CrPdP in Pnma | DFT-r2SCAN | mass density 7.45 g cm⁻³ | ΔE vs. competing phases -9 meV per atom | atomisation energy per atom 4.15 eV atom⁻¹ | DOS at the Fermi level 0.18 per eV per atom
Mg₂TiPt₃ in P4/mmm | DFT-r2SCAN | mass density 12.19 g cm⁻³ | atomisation energy per atom 5.13 eV atom⁻¹ | DOS at the Fermi level 0.36 per eV per atom